* Fe2InO4 (Cm): r2SCAN+U energy of formation -1.7 eV per atom